Computed values

| Formula | Case | Theory | Remark | Mo Bader charge (ground state) [e] | Atoms-in-molecules (AIM) charge on Mo with the core vacancy present and its charge counted [e] |
|---|---|---|---|---|---|
| half-monolayer (2×1) phase of O in triply coordinated sites on Mo(110) | surface Mo atom (bonded to 2 O and 10 Mo, and to Cl of the adsorbate; 1.1 Å below the adsorbate-free surface's top heavy atom; one of 2 alike) beside intact adsorbed MoCl5, coverage 0.89 per nm² | r2SCAN on r2SCAN+rVV10 geometries | partly dissociated, with a bond stretched by over 18%; at best metastable, as a reacted form is lower | 0.68 | 0.22 |